Computed values

RPBE gives a perfect crystal of hcp Ru (pulled normal to (10-13) at 0 K with the lateral lattice held and no shear, in its smallest cell, which allows no slip, tension positive) a normal stress (at 0% strain) of -0.1 GPa, a normal stress (at 3% strain) of 14.9 GPa, a normal stress (at 6% strain) of 26.0 GPa, a normal stress (at 9% strain) of 33.4 GPa, a normal stress (at 12% strain) of 35.4 GPa and a normal stress (at 12.75% strain) of 34.9 GPa.
DFT-PBEsol predicts that interstitial N at the Σ5 (210)[001] symmetric tilt grain boundary in fcc Cu (one N atom per 0.14 nm² of boundary, pulled along its normal at 0 K with the lateral lattice held, 30-site bicrystal 3.6 Å across at its narrowest with boundaries 12 Å apart, strain counted from the clean bicrystal's length, tension positive) has a normal stress (at 0% strain) of -7.3 GPa, a normal stress (at 3% strain) of -0.2 GPa, a normal stress (at 6% strain) of 5.7 GPa, a normal stress (at 9% strain) of 9.6 GPa and a normal stress (at 12% strain) of 12.4 GPa.
RPBE predicts that interstitial O at the Σ5 (310)[001] symmetric tilt grain boundary in bcc Mo (one O atom per 0.31 nm² of boundary, pulled along its normal at 0 K with the lateral lattice held, 52-site bicrystal 5.2 Å across at its narrowest with boundaries 13 Å apart, strain counted from the clean bicrystal's length, tension positive) has a normal stress (at 14.25% strain) of 22.6 GPa.